compound	symmetry	system	theory	remark	result
TiMoSe4	P-6m2	-	rev-vdW-DF2	-	formation energy -0.84 eV per atom
ordered CdPbS0.5Se0.5Te	P1	(2+2) SL	MACE-MPA-0 (machine-learned potential)	-	volume 30.4 Å³ per atom
Ti2Pt2GeSi	P-4m2	-	PET-MAD-S 1.6+D3(BJ) (machine-learned potential)	-	elastic constant C44 85.61 GPa; Poisson's ratio (Hill average) 0.322; longitudinal speed of sound in a polycrystal 5.258 km/s; transverse speed of sound in a polycrystal 2.693 km/s; elastic Debye temperature 349.8 K
TaMoW6	R-3m	2 + 2 superlattice	revTPSS	doubtful: it includes the strain energy of another functional's geometry	formation energy -0.05 eV per atom
HfSe2	-	2D form, double layer, interlayer rotation 180°, Se at the Hf top site	optB86b-vdW	-	electron affinity 5.72 eV
MnCoP4	P2/m	-	SCAN	-	density of states within about 0.4 eV of the Fermi level 0.161 states/eV per atom; spin polarisation near the Fermi level -40.31 %; largest spin moment on one atom 0.670 μB
PdPtNi2Zn4	Pmmm	(1+1) SL	MACE-MPA-0 (machine-learned potential)	-	bulk modulus 141 GPa
ordered MnSTe0.5Se0.5	P2/m	(2+2) SL	rev-vdW-DF2	-	density of states within about 0.4 eV of the Fermi level 0.528 states/eV per atom; spin polarisation near the Fermi level -25.08 %; largest spin moment on one atom 2.795 μB
Ca4AsPO	I4mm	(1+1) SL	MACE-MPA-0 (machine-learned potential)	-	elastic Debye temperature 417.5 K
TiNbCo2Pt2Al2	Pmmm	(1+1) SL	LDA (VWN)	-	computed band gap 0.00 eV
ordered Mo0.5W0.5S0.5Se1.5	P3m1	(1+1) SL	DFT-LDA	-	mean electron effective mass 0.50 electron masses
SnS2	-	sheet	HSE	-	computed band gap 2.41 eV
TaS2	-	2D form	DFT-LDA	-	density of states within about 0.2 eV of the Fermi level 0.549 states/eV per atom
AgAuYTlO4	P3m1	(1+1) SL	SevenNet-0 (machine-learned potential)	-	shear modulus (Hill average) 19.40 GPa; Young's modulus (Hill average) 54.44 GPa; highest zone-centre vibration of the computed cell 633.9 cm⁻¹
Cd4TeSSe2	P2/m	2 + 2 superlattice	PW91	doubtful: it includes the strain energy of another functional's geometry	formation energy -0.42 eV per atom
ordered NaSbS1.5Se0.5	Imm2	-	GGA-PBE	-	formation energy -0.62 eV per atom
ordered Na0.5Li0.5AsSe2	Cm	(2+2) SL	GGA-PBEsol	-	hole mass (harmonic mean over directions) 0.631 m_e
ordered Hg0.5Zn0.5S0.5Se0.5	R3m	-	GGA-PBEsol	-	lattice constant a 4.072 Å; lattice constant c 19.95 Å; density 6.555 g/cm³; mean distance to the nearest neighbour 2.405 Å; mean distance from S to its 4 nearest neighbours 2.478 Å
ZrSnSe2S2	P2/m	(2+2) SL	GGA-PBEsol	doubtful: the k-mesh, or the interpolation on it, may be too coarse	density of states within about 0.4 eV of the Fermi level 0.210 states/eV per atom
HfScN2	P4/nmm	(4+4) SL	PET-OMat-S (machine-learned potential)	-	volume 11.6 Å³ per atom
Ta2Nb2CN2	Pmm2	(2+2) SL	GGA-PBEsol	doubtful: the k-mesh, or the interpolation on it, may be too coarse	density of states within about 0.4 eV of the Fermi level 0.415 states/eV per atom
ordered YAlSi0.5Ge0.5	C2/m	(2+2) SL	DFT-LDA	-	formation energy -0.72 eV per atom
Sc2InGaAl2N6	P4mm	(1+1) SL	GGA-PBEsol	-	volume 10.3 Å³ per atom
Al6SnAu	P4/nmm	2 + 2 superlattice	GGA-PBEsol	-	computed band gap 0.00 eV